First-principles data

Task: estimate the r2SCAN result for P21/c ZrO2 with 6.25% of the cations replaced by Zn and 6.25% by Mo (stress-free, one quasi-random Zr28Zn2Mo2O64 cell).
Answer: mean strain-clamped static permittivity, electronic plus ionic 22.4, ε_min^S (static, smallest principal value) 18.0, intermediate principal static dielectric constant (strain-clamped) 24.0 and largest principal static εr at constant strain 25.3

Q: What does LDA give for B1 CaO with 4 substitutional Sr on the Ca sublattice per 16-formula-unit supercell (one quasi-random cell, stress-free, space group Fmm2, pseudocubic axes a ≤ b ≤ c, single domain at 0 K and fixed strain) (remark: the same calculation in r2SCAN+rVV10 missed its lab check)?
A: The isotropic average of the static dielectric tensor is 17.6, the static dielectric constant ε0 in the a direction is 17.5, the εb(0) is 17.5 and the static permittivity parallel to the c axis is 17.9.

Task: estimate the r2SCAN result for tetragonal (P42/nmc) ZrO2 with Al on 3.12% of the cation sites and H on 1.56% of the anion sites (stress-free, one quasi-random Zr31AlO63H cell) (remark: the same calculation in r2SCAN+rVV10 missed its lab check).
Answer: mean strain-clamped static permittivity, electronic plus ionic 51.2, ε_min^S (static, smallest principal value) 18.3, intermediate principal static dielectric constant (strain-clamped) 65.4 and largest principal static εr at constant strain 69.9

Q: What does HSE06 give for polar orthorhombic (Pca21) ZrO2 with Ga on 3.12% of the cation sites and V on 3.12% of the cation sites (stress-free, one quasi-random Zr30GaVO64 cell)?
A: The mean strain-clamped static permittivity, electronic plus ionic is 28.0, the low-frequency dielectric constant along [100], the long axis, at constant strain is 22.0, the low-frequency dielectric constant along [010], clamped cell is 30.3 and the static dielectric constant along the polar c axis at fixed strain is 31.9.

Task: estimate the r2SCAN result for tetragonal (P42/nmc) Hf0.25Zr0.75O2 with Sr on 6.25% of the cation sites and compensating vacancies on 3.12% of the O sites (stress-free, one quasi-random Zr23Hf7Sr2O62 cell) (remark: the same calculation in r2SCAN+rVV10 missed its lab check; the tetragonal cell is distorted, and is tetragonal only on average; nearer to cubic than to tetragonal).
Answer: mean strain-clamped static permittivity, electronic plus ionic 32.7, ε_min^S (static, smallest principal value) 27.7, intermediate principal static dielectric constant (strain-clamped) 31.2 and largest principal static εr at constant strain 39.4

Q: What does PBEsol give for a (110) superlattice of perovskite SrTiO3 and CaTiO3 (2 and 2 cation planes in turn, stress-free, space group P-1, pseudocubic axes a ≤ b, single domain at 0 K and fixed strain) (remark: the same calculation in r2SCAN+rVV10 missed its lab check; a very soft mode makes the permittivity uncertain normal to the layers; functionals disagree over twofold along one direction; omits the quantum motion that keeps real SrTiO3 non-polar)?
A: The isotropic average of the static dielectric tensor is 1060, the out-of-plane εs is 1870, the static dielectric constant ε0 in the a direction is 960, the εb(0) is 2010 and the static permittivity parallel to the c axis is 192.

Q: What does r2SCAN+rVV10 with PBEsol's Born charges and ε∞ give for Y-doped rock-salt MgO with 2 Mg vacancies (4 Y for Mg in 16 formula units) (lowest arrangement found, stress-free, space group C2, pseudocubic axes a ≤ b ≤ c, single domain at 0 K and fixed strain) (remark: this method missed its lab check; r2SCAN+rVV10 misses the rise in permittivity seen in real (Be,Mg)O films)?
A: The isotropic average of the static dielectric tensor is 24.1, the static dielectric constant ε0 in the a direction is 11.1, the εb(0) is 30.6 and the static permittivity parallel to the c axis is 30.6.

Q: What does HSE06 give for the polar Pca2₁ phase of ZrO2 with 3.12 cat.% Sc and H on 1.56% of anion sites (stress-free, one quasi-random Zr31ScO63H cell)?
A: The mean strain-clamped static permittivity, electronic plus ionic is 24.4, the low-frequency dielectric constant along [100], the long axis, at constant strain is 20.7, the low-frequency dielectric constant along [010], clamped cell is 26.1 and the static dielectric constant along the polar c axis at fixed strain is 26.4.

Q: What does HSE06 give for monoclinic (P21/c) HfO2 with Al on 9.38% of the cation sites and V on 9.38% of the cation sites (stress-free, one quasi-random Hf26Al3V3O64 cell)?
A: The mean strain-clamped static permittivity, electronic plus ionic is 19.5, the ε_min^S (static, smallest principal value) is 15.4, the intermediate principal static dielectric constant (strain-clamped) is 20.5 and the largest principal static εr at constant strain is 22.7.

Q: What does PBEsol give for TiO2:Mg,Sb (rutile, 2 Mg_Ti + 4 Sb_Ti in 12 f.u.) (lowest arrangement found, stress-free, space group Pmmn, the ideal rutile cell's axes a ≤ b, single domain at 0 K and fixed strain) (remark: the same calculation in r2SCAN+rVV10 missed its lab check; undoped rutile TiO2 comes out much too soft)?
A: The isotropic average of the static dielectric tensor is 36.7, the static dielectric constant ε0 in the a direction is 43.8, the εb(0) is 43.8 and the static permittivity parallel to the c axis is 22.5.

Task: estimate the r2SCAN+rVV10 with PBEsol's Born charges and ε∞ result for TiO2:Ta,Li (rutile, 3 Ta_Ti + 1 Li_Ti in 16 f.u.) (lowest arrangement found, stress-free, space group Cm, the ideal rutile cell's axes a ≤ b, single domain at 0 K and fixed strain) (remark: this method missed its lab check; the rutile cell can't hold a distortion that may lower it; functionals disagree on how polar it is; the cell is polar, so this may be a frozen ferroelectric's response; undoped rutile TiO2 comes out much too soft).
Answer: isotropic average of the static dielectric tensor 214, static dielectric constant ε0 in the a direction 174, εb(0) 174 and static permittivity parallel to the c axis 294

Task: estimate the r2SCAN result for polar orthorhombic (Pca21) Hf0.5Zr0.5O2 with Sr on 6.25% of the cation sites and compensating vacancies on 3.12% of the O sites ((001) film at +2% biaxial strain, one quasi-random Hf15Zr15Sr2O62 cell) (remark: not checked against measurements).
Answer: mean strain-clamped static permittivity, electronic plus ionic 27.1, κ along the surface normal of the film (static, fixed strain) 28.7, orientationally averaged ε∞ 4.72, low-frequency dielectric constant along [100], the long axis, at constant strain 23.6, low-frequency dielectric constant along [010], clamped cell 29.0 and static dielectric constant along the polar c axis at fixed strain 28.7

Task: estimate the PBEsol result for non-centrosymmetric orthorhombic Pca21 Hf0.5Zr0.5O2 with Se on 6.25% of the anion positions (stress-free, one quasi-random Hf16Zr16O60Se4 cell).
Answer: mean strain-clamped static permittivity, electronic plus ionic 28.7, low-frequency dielectric constant along [100], the long axis, at constant strain 24.8, low-frequency dielectric constant along [010], clamped cell 28.1 and static dielectric constant along the polar c axis at fixed strain 33.2

Task: estimate the HSE06 result for Ba+Mo co-substituted HfO2 with the tetragonal P42/nmc structure (cation-site fractions: 3.12% Ba, 3.12% Mo) (stress-free, one quasi-random Hf30BaMoO64 cell) (remark: the same calculation in r2SCAN+rVV10 missed its lab check; the tetragonal cell is distorted, and is tetragonal only on average; linear only in small fields; functionals disagree widely).
Answer: mean strain-clamped static permittivity, electronic plus ionic 46.0, ε_min^S (static, smallest principal value) 20.2, intermediate principal static dielectric constant (strain-clamped) 55.5 and largest principal static εr at constant strain 62.4

Q: What does LDA give for ZrO2:Sc (12.5 cat%) in the monoclinic P21/c phase with compensating V_O on 3.12% of sites (clamped to the polar phase's (001) plane at +2% biaxial strain, in its own lowest orientation, one quasi-random Zr28Sc4O62 cell) (remark: not checked against measurements)?
A: The mean strain-clamped static permittivity, electronic plus ionic is 18.6, the εr,⊥ (static, clamped), long axis and twofold axis in the film's plane is 20.5, the orientationally averaged ε∞ is 5.16, the ε_min^S (static, smallest principal value) is 16.0, the intermediate principal static dielectric constant (strain-clamped) is 19.2 and the largest principal static εr at constant strain is 20.5.

Q: What does LDA give for t-phase Hf0.75Zr0.25O2 (space group P42/nmc) with 6.25 cation% Si (stress-free, one quasi-random Hf23Zr7Si2O64 cell) (remark: the same calculation in r2SCAN+rVV10 missed its lab check; the tetragonal cell is distorted, and is tetragonal only on average; the cell is held, and may deform if free)?
A: The mean strain-clamped static permittivity, electronic plus ionic is 38.6, the ε_min^S (static, smallest principal value) is 20.2, the intermediate principal static dielectric constant (strain-clamped) is 40.0 and the largest principal static εr at constant strain is 55.7.